Simulation summary

crystal	symmetry	functional	electron density-of-states effective mass (HSE06) [mₑ]
Zn2Sn2AsP3	C2	HSE06 with spin-orbit coupling where it matters, at 300 K	0.10
PbAl₂S₄	#97	HSE06 with spin-orbit coupling where it matters, at 300 K	0.30